Calculations on In_Ga-Ga_i in beta-gallium oxide (charge +3, on the Ga site with 4 O at 1.84 to 1.87 Å and the Ga site with 6 O at 1.94 to 2.07 Å, atom: Ga with 4 O at 1.75 to 1.90 Å, part of the defect) with r²SCAN ΔSCF (remark: such values missed their lab check, which had only other elements) yield a Ga 2p BE shift referenced to the mean over Ga sites in the pristine host of 1.77 eV, an initial-state Ga 2p binding-energy shift with respect to the Ga site average in the pristine crystal of 1.93 eV and a core-hole screening component of the Ga 2p XPS chemical shift with respect to the mean over gallium sites in the defect-free crystal of -0.16 eV.
With DD-PBE0 on HSE06 geometries, we obtain for the point defect Ga_Zr in monoclinic zirconia (#14) (charge +1, spin 1, about C1 symmetry, nucleus: O with 1 Ga at 1.89 Å and 2 Zr at 2.14 to 2.15 Å, 2.62 Å from the atom with the most spin) (remark: a lower, rearranged state exists) a ¹⁷O Fermi contact term of -6.60 MHz, a ¹⁷O anisotropic HFCC A_aniso (A∥ = A_iso + 2A_aniso) of 3.77 MHz, a ¹⁷O quadrupolar coupling constant C_Q of -3.45 MHz and a spin-up minus spin-down electron count in the atom's Voronoi cell of 0.082 electrons.
Calculations on interstitial In in zinc-blende InP (F-43m) (net spin 0 μB at charge +3 and 1 μB at charge +2) with r2SCAN meta-GGA (remark: this method missed its lab check) yield a transition level ε(3+/2+) measured from the VBM of 0.36 eV and a transition level ε(3+/2+) measured down from the CBM of 0.67 eV.
Calculations on a Ga atom (bonded to 4 O and 1 H; to 4 O without the defect; 1.81 Å from the defect) at interstitial H (charge -1; as H on metal; nearest metals Ga at 1.6 Å, Ga at 1.8 Å, Zn at 2.8 Å, Ga at 3.1 Å and In at 3.2 Å) in amorphous phase of In-Ga-Zn-O with 1:4:1 cation stoichiometry with r2SCAN meta-GGA (remark: such values missed their lab check; a learned potential made the glass; usually not the lowest form at this charge) yield a NQCC C_Q for Ga-71 of 12.7 MHz and an asymmetry parameter η of the electric field gradient tensor of 0.44.
Calculations on a ligand-exchange intermediate for MoH(O)2Br(g) + BH3(g) → MoH2(O)2(g) + BH2Br(g) (singlet, whose only reacting bonds are the old Mo-Br and the new Mo-H, off the path) with PW6B95-D3(BJ)//ωB97X-D3(BJ) (remark: not checked against measurements) yield a ΔH(298 K) relative to separated reactants of -159.5 kJ/mol.
With HSE06//r²SCAN+rVV10, we obtain for initially bare rutile GeO2(110), after adsorbing 0.9 HCl per nm² (1.07 nm² cell) (remark: sensitive to the slab's thickness) a vacuum-level shift ΔE_vac from the unmodified surface, with the slab-interior potential as reference of -0.13 eV.
Calculations on a Ge atom (bonded to 3 Si at 2.40 to 2.66 Å and 1 Ge at 2.44 Å; 3.5 Å from the defect's centre; 0.9 Å into the Si0.5Ge0.5 from the interface) at a Ge vacancy (charge -2; 3.5 Å into the Si0.5Ge0.5 from the interface) in a stack of fully strained Si0.5Ge0.5 on Si(001) with HSE06 ΔSCF (remark: atoms' shifts narrowly missed their lab check; one small model of the interface) yield a Ge 2p XPS chemical shift relative to the average binding energy inside defect-free Si0.5Ge0.5 of -0.89 eV.
With r²SCAN on r²SCAN+rVV10 geometries, we obtain for one He atom in amorphous SiOₓ with x = 1.5 (modelled as Si44O66) (at one cell's lowest site, centred 3.04 Å from the nearest atom of the undisturbed glass, closest contact He to O 3.04 Å) (remark: not checked against measurements; the glass is a bond-switching model) a binding energy of the dissolved species in the host (free gas as zero, negative if bound) of 0.00 eV.